When lithium niobite (space group #194) (biaxial ε_∥ = +1%, (0001) plane) is calculated with DFT (PBEsol), the softest optical mode frequency at q = 0 (negative if unstable) is 68.49 cm⁻¹. We ran optB88-vdW on GaIn2AsSb2 (space group #156) and found that its atomic volume is 32.5 A^3/atom. We ran PBE+D3(BJ) on 1T-tantalum diselenide (at 2 GPa) and found that its density of states N(E) averaged over approximately E_F ± 0.2 eV is 0.464 states/eV per atom and its Fermi-surface average of v_F is 6.015 10⁵ m/s. We ran SCAN on the calcium aluminum zirconium oxide CaAl2ZrO6 (space group #123) and found that its directionally averaged hole effective mass (harmonic mean) is 0.789 m₀, its G_VRH is 154.1 GPa, its aggregate Young's modulus Y (VRH) is 375.5 GPa, its elastic stiffness constant C11 is 421.1 GPa and its elastic stiffness constant C12 is 127.9 GPa. We ran r2SCAN meta-GGA on Mg5In (space group P-62m) (+2.4% biaxial strain in the (0001) plane) (remark: doubtful) and found that its density of states N(E) averaged over approximately E_F ± 0.2 eV is 0.399 states/eV per atom. When ordered Ta0.5Nb0.5As0.375P0.625 (space group #6) is calculated with DFT (PBE), the calculated E_g is 0.00 eV. When HfZr3N4 (space group Cmmm) (+0.8% biaxial strain in the (010) plane) is calculated with PET-OMat-S (machine-learned potential), the atomic volume is 12.2 A^3/atom. We ran r2SCAN meta-GGA on the potassium tin chloride KSn2Cl5 (space group #140) and found that its atomic volume is 28.3 A^3/atom. We ran BLYP on aluminum nitride (ε_[0001] = +2%, uniaxial) and found that its softest optical mode frequency at q = 0 (negative if unstable) is 241.1 cm⁻¹, its average electronic part of the relative permittivity is 4.417, its mean long-wavelength refractive index is 2.102 and its birefringence Δn (n_e − n_o) is 0.058. Experimentally, unstrained AlN (P63mc) has an electronic permittivity of 4.6 and a refractive index of 2.19 (at 589 nm). When CsRbCl2 (space group P4/mmm) is calculated with PET-MAD-S 1.6 (machine-learned potential), the bulk modulus K is 18 GPa. When the strontium palladium zinc germanide SrPdZnGe2 (space group #119) (ε_[100] = +1.5%, uniaxial) is calculated with DFT (PBE) (remark: doubtful), the density of states N(E) averaged over approximately E_F ± 0.2 eV is 0.346 states/eV per atom and the E_strained − E_unstrained is 1.331 meV/atom. We ran DFT (PBEsol) on ordered Ba0.5Sr0.5HfO3 (space group #123) (-1.5% biaxial strain parallel to (001), zero out-of-plane strain) and found that its average nearest-neighbour interatomic distance is 2.211 Å, its shortest Sr–neighbor distance in the first coordination shell is 2.880 Å and its distance from Sr to its farthest first-shell neighbor is 2.882 Å.